Calculated properties

When germanium diffusion via O–Si⁴⁺–O around site 8 in SiO2/Si(110) interface model D (∠Si–O–Si = 127° and 136°) is calculated with HSE06 (CP2K, on relaxed structures), the formation energy relative to the atom in crystalline Si is 4.22 eV and the migration barrier is 0.0652 eV.
When the Si³⁺–O–Si⁴⁺ pathway for Si migration in model A of the Si(110)–SiO2 interface (across 1, θ(Si–O–Si) = 125°, strain ε = -3.0%) is calculated with PET-MAD (a learned potential), the formation energy relative to the atom in crystalline Si is 2.88 eV and the energy change in the hop is 0.455 eV.
We ran r²SCAN (CP2K, relaxed) on B hopping along Si⁰-Si³⁺-O at a rough Si(001)/SiO2 interface (entry 19: Si-Si 2.35 Å, Si-O-Si 140°) and found that its formation energy relative to the atom in crystalline Si is 2.06 eV and its migration barrier is 2.25 eV.
When oxygen migration along O–Si⁴⁺–O in amorphous SiO2 under +3.0% strain (model G, site 60, Si–O–Si angles of 130° and 148°) is calculated with HSE, the formation energy relative to the atom in crystalline Si is 4.77 eV, the energy change in the hop is -1.43 eV and the migration barrier is 1.73 eV.
When O hopping along Si³⁺-S(for O)-Ge(for Si⁴⁺) at a Si(001)/SiO2 interface, model A (across 2: Si-O-Si 124°) at -3.0% strain is calculated with PET-MAD (a learned potential), the formation energy relative to the atom in crystalline Si is 1.88 eV and the migration barrier is 1.49 eV.
When Sb hopping along O-Si⁴⁺-S(for O) at a Si(110)/SiO2 interface, model E (around 25: Si-O-Si 157° and 138°) at +1.5% strain is calculated with r²SCAN (VASP, relaxed), the formation energy relative to the atom in crystalline Si is 2.70 eV and the energy change in the hop is -1.13 eV.
We ran HSE06 (CP2K, on relaxed structures) on the O→O hop of Pt across Si⁴⁺ at the (001) Si/SiO2 interface (model A, site 16, θ(Si–O–Si) = 140°, 162°) and found that its formation energy relative to the atom in crystalline Si is 2.07 eV and its migration barrier is 2.31 eV.
We ran PET-MAD (a learned potential) on Na hopping along O-Bi(for Si⁴⁺)-CH2(for O) in amorphous SiO2, model D (around 16: Si-O-Si 115° and 123°) and found that its formation energy relative to the atom in crystalline Si is -4.53 eV and its energy change in the hop is 0.931 eV.
We ran PET-MAD (a learned potential) on Xe hopping along O-Si⁴⁺-O at a Si(111)/SiO2 interface, model A (around 22: Si-O-Si 141° and 128°) at -2.4% strain and found that its formation energy relative to the atom in crystalline Si is -7.02 eV and its energy change in the hop is -0.0919 eV.
When the interfacial As diffusion step along O-Si⁴⁺-O in thick Si(001)/SiO2 (model F, site 22, θ(Si-O-Si) = 151° and 124°, strain +4.0%) is calculated with PET-MAD (a learned potential), the formation energy relative to the atom in crystalline Si is 3.64 eV and the energy change in the hop is 0.637 eV.
We ran PET-MAD (a learned potential) on P migration along O-Si⁴⁺-O at the Si(110)/SiO2 interface (model C, around site 13, Si-O-Si angles 136° and 154°) and found that its formation energy relative to the atom in crystalline Si is 5.45 eV and its energy change in the hop is -1.78 eV.
We ran HSE06 (CP2K, on a learned potential's structure) on the phosphorus hop from O-site NH via Si⁴⁺ to O, around site 30 (Si-O-Si bond angles 156° and 147°) in model C of the Si(110)/SiO2 interface strained by -2.0% and found that its formation energy relative to the atom in crystalline Si is 3.64 eV and its energy change in the hop is 0.506 eV.
When Pb migration along the O–Ge–O path (Ge replacing Si⁴⁺) at the Si(001)/SiO2 interface under +4.2% strain (model A, around site 1, Si–O–Si angles of 118° and 132°) is calculated with PET-MAD (a learned potential), the formation energy relative to the atom in crystalline Si is 1.03 eV and the energy change in the hop is -1.06 eV.
We ran r²SCAN (CP2K, on a learned potential's structure, mesh: 2) on an elementary O diffusion step along Si⁰→Si²⁺→NH (NH-for-O substitution) at the interface of SiO2 with (111)-oriented silicon (model A, entry 71, 2.41 Å Si–Si bond, 148° Si–O–Si angle) under an applied strain of -3.0% and found that its formation energy relative to the atom in crystalline Si is -1.14 eV and its energy change in the hop is 3.87 eV.
We ran r²SCAN (VASP, relaxed, arrangements: 3) on Pb diffusion via the O–Si⁴⁺–O path around site 35 (∠Si–O–Si = 150° and 153°) in Si(110)/SiO2 interface model A at a strain of -0.1% and found that its formation energy relative to the atom in crystalline Si is 1.97 eV and its energy change in the hop is 0.652 eV.
We ran r²SCAN (VASP, on a learned potential's structure) on the O→O hop of Al across Si⁴⁺ at the (111) Si/SiO2 interface (model A, site 2, θ(Si–O–Si) = 117°, 120°) and found that its formation energy relative to the atom in crystalline Si is 2.80 eV and its energy change in the hop is 0.371 eV.
We ran HSE06 (VASP, on relaxed structures, arrangements: 3) on Ge hopping along C(for Si²⁺)-O-Si²⁺ at a Si(001)/SiO2 interface, model A (across 7: Si-O-Si 138°) at -6.0% strain and found that its formation energy relative to the atom in crystalline Si is 1.49 eV and its energy change in the hop is 1.56 eV.
We ran PET-MAD (a learned potential) on the carbon jump along Si(1+)-Si(1+)-O in model A of the SiO2/Si(110) interface (entry 30: Si-Si distance 2.36 Å, Si-O-Si angle 143°) with an applied strain of +4.0% and found that its formation energy relative to the atom in crystalline Si is 1.74 eV and its energy change in the hop is 1.75 eV.
We ran PET-MAD (a learned potential) on N hopping along Si⁴⁺-O-Si⁴⁺ in amorphous SiO2, model A (across 1: Si-O-Si 119°) and found that its formation energy relative to the atom in crystalline Si is 3.52 eV and its energy change in the hop is 0.0618 eV.
We ran PET-MAD (a learned potential) on Si hopping along Si¹⁺-O-Sn(for Si⁴⁺) at a Si(110)/SiO2 interface, model D (across 16: Si-O-Si 140°) and found that its formation energy relative to the atom in crystalline Si is 1.85 eV and its energy change in the hop is 0.872 eV.
When the Li hop via O-Si⁴⁺-O (Si(001)/SiO2 interface, model B, around site 28, ∠Si-O-Si 153°/134°, strain ε = -1.5%) is calculated with HSE, the formation energy relative to the atom in crystalline Si is -0.731 eV and the energy change in the hop is -0.0691 eV.
We ran PET-MAD (a learned potential) on Ge hopping along Si²⁺-S(for O)-Si⁴⁺ at a Si(001)/SiO2 interface, model A (across 19: Si-O-Si 144°) and found that its formation energy relative to the atom in crystalline Si is 3.65 eV and its energy change in the hop is 0.288 eV.
When Zn hopping along O-Si⁴⁺-O at a Si(001)/SiO2 interface, model A (around 15: Si-O-Si 140° and 139°) is calculated with HSE06 (VASP, on relaxed structures, test path: True), the formation energy relative to the atom in crystalline Si is 0.723 eV and the migration barrier is 1.49 eV.
We ran HSE06 (CP2K, on relaxed structures) on an atom of sulfur moving across linkage 29 (Si²⁺-O-Si⁴⁺, bond angle of 171 degrees) in model A of the interface between Si(001) and SiO2 and found that its formation energy relative to the atom in crystalline Si is 1.39 eV and its migration barrier is 0.659 eV.
We ran HSE on K migration along Si³⁺-O-Si⁴⁺ at the Si(111)/SiO2 interface under -2.4% strain (model A, across site 8, Si-O-Si angle 133°) and found that its formation energy relative to the atom in crystalline Si is -4.06 eV and its migration barrier is 0.0866 eV.
When As migration along Ge–O–Si⁴⁺ (Ge replacing Si³⁺) at the Si(111)/SiO2 interface under -5.0% strain (model A, across bridge 25, Si–O–Si angle 142°) is calculated with HSE06 (CP2K, on a learned potential's structure, spin orbit: False), the formation energy relative to the atom in crystalline Si is 1.83 eV and the energy change in the hop is 1.48 eV.
When Rb hopping along Si⁰-Si²⁺-O at a Si(001)/SiO2 interface, model A (entry 12: Si-Si 2.33 Å, Si-O-Si 138°) is calculated with HSE06 (VASP, on relaxed structures, force limit: 0.02, mesh: 4), the formation energy relative to the atom in crystalline Si is -3.32 eV and the migration barrier is 0.0758 eV.
When the Te jump between two O neighbors of Si⁴⁺ around site 105 in oxygen-deficient amorphous SiO2 strained by -1.0% (one O vacancy, Si-O-Si = 144° and 167°) is calculated with PET-MAD (a learned potential), the formation energy relative to the atom in crystalline Si is 2.30 eV and the energy change in the hop is -0.259 eV.
We ran PET-MAD (a learned potential) on Si hopping along O-Ge(for Si⁴⁺)-O at a Si(110)/SiO2 interface, model D (around 28: Si-O-Si 158° and 135°) at +3.0% strain and found that its formation energy relative to the atom in crystalline Si is 2.44 eV and its energy change in the hop is -0.750 eV.
We ran r²SCAN (VASP, on a learned potential's structure, spin orbit: False) on P hopping along Si²⁺-O-Sn(for Si³⁺) at a Si(110)/SiO2 interface, model A (across 30: Si-O-Si 151°) at +5.0% strain and found that its formation energy relative to the atom in crystalline Si is 3.34 eV and its energy change in the hop is -1.11 eV.
We ran HSE on Ge diffusion along Si⁴⁺–N_O–Si⁴⁺ in a-SiO2 (model G, crossing 21, ∠Si–O–Si = 130°) and found that its formation energy relative to the atom in crystalline Si is 2.68 eV, its energy change in the hop is -2.03 eV and its migration barrier is 0.214 eV.
When Pb migration along the O–Sn–O path (Sn replacing Si⁴⁺) at the Si(001)/SiO2 interface under +4.2% strain (model A, around site 8, Si–O–Si angles of 134° and 125°) is calculated with HSE, the formation energy relative to the atom in crystalline Si is -0.256 eV and the energy change in the hop is 0.0703 eV.